DFT results

Within r2SCAN+rVV10, Na2CeSnSe4 (P2/m) is found to have an average Bader volume per Na atom of 9.7 Å³, an average Bader volume per Ce atom of 20.5 Å³, an average Bader volume per Sn atom of 21.1 Å³ and an average Bader volume per Se atom of 37.0 Å³.
SnSiSe4 (P-42c) was studied in r2SCAN+rVV10, where its shear modulus G equals 13.5 GPa, its Young's modulus equals 35.2 GPa, its Poisson's ratio ν equals 0.30, its ρ equals 4.62 g cm⁻³, its bulk modulus (K) equals 28.7 GPa and its universal anisotropic index equals 4.0.
Within r2SCAN+rVV10, Ta2VTe6 (C2/m) is found to have a main component Vzz of the EFG tensor at Ta of -16.5 ×10²¹ V/m², an EFG asymmetry parameter η at the Ta site of 0.49, a magnitude of CQ(Ta) of 1263 MHz, a highest ν_NQR(Ta) of 264 MHz, a main component Vzz of the EFG tensor at V of 2.49 ×10²¹ V/m² and an EFG asymmetry parameter η at the V site of 0.85.
PbPaF7 (P21/m) was studied in r²SCAN, where its distance to the convex hull equals 0.0 meV atom⁻¹, its atomization energy per atom equals 5.28 eV/atom, its ρ equals 7.01 g cm⁻³ and its formation enthalpy with spin-orbit coupling equals -3.540 eV/atom.
Sc6CuIn5 (Cmmm) was studied in r²SCAN, where its average Bader volume per Sc atom equals 13.4 Å³, its average Bader volume per Cu atom equals 24.0 Å³ and its average Bader volume per In atom equals 30.6 Å³.
Zr2TiIr3 (Immm) was studied in r²SCAN, where its reflectance (λ = 450 nm) equals 54 %, its reflectance (λ = 550 nm) equals 52 %, its reflectance (λ = 633 nm) equals 51 % and its reflectance (λ = 650 nm) equals 52 %.
Within r²SCAN, Ni6In2C (Fm-3m) is found to have a bare Drude plasma energy of 4.09 eV, an energy of the lowest-lying plasmon of 14.59 eV, a Q_LSP (−ε′/ε″) at 633 nm of 0.20, a fraction of incident sunlight absorbed by an opaque specimen of 43 %, a visible light transmission (VLT) through a 10 nm film of 35 % and a mean imaginary part of the interband dielectric function from 800 to 2500 nm of 34.
Ag5Au2In (Pbam) was studied in r²SCAN, where its mean imaginary part of the interband dielectric function from 800 to 2500 nm equals 29.
Within r²SCAN, PdAgZn14 (P4/mmm) is found to have a bare Drude plasma energy of 7.74 eV, a smallest principal Drude plasma energy ħω_p of 7.24 eV, an energy of the lowest-lying plasmon of 11.88 eV, a Q_LSP (−ε′/ε″) at 633 nm of 1.4, a fraction of incident sunlight absorbed by an opaque specimen of 19 % and a visible light transmission (VLT) through a 10 nm film of 18 %.
Na2HgIn3 (Pmm2) was studied in r²SCAN, where its CIE 1976 lightness equals 91, its redness (a*) equals -2, its colour coordinate b* equals 12 and its chroma in the CIE L*a*b* colour space equals 12.
HfZrCo (Ima2) was studied in r²SCAN, where its average Bader volume per Hf atom equals 18.3 Å³, its average Bader volume per Zr atom equals 17.1 Å³ and its average Bader volume per Co atom equals 19.5 Å³.
Within r2SCAN+rVV10, Y8GeSb3Te4 (R-3m) (remark: metallic, and in good metals electrons carry most of the heat) is found to have a Pugh ratio (K/G) of 1.63, a vl of 4.49 km/s, a transverse acoustic velocity of 2.61 km/s, an average sound velocity of 2.90 km/s, a Debye temp. of 281 K and a minimum lattice thermal conductivity of 0.57 W/(m K).
Am4Se7S (P1) was studied in r²SCAN, where its modulus of the Am atomic spin moment with SO coupling equals 5.88 μB, its modulus of the Se atomic spin moment with SO coupling equals 0.12 μB, its modulus of the S atomic spin moment with SO coupling equals 0.14 μB and its total ms (with SOC) equals 23.81 μB per formula unit.
Rb3Na2AgF9 (C2/m) was studied in r²SCAN, where its orbital-resolved DOS at EF for Ag 4d (eV⁻¹ per Ag atom) equals 1.49 and its orbital-resolved DOS at EF for F 2p (eV⁻¹ per F atom) equals 0.78.
Within r2SCAN+rVV10, Cs3In2Br7 (I4/mmm) is found to have an average Cs Bader charge of 0.87 e, an average In Bader charge of 1.12 e and an average Br Bader charge of -0.69 e.
TiTa6W5 (Immm) was studied in r²SCAN, where its density of states at the Fermi level equals 0.80 per eV per atom.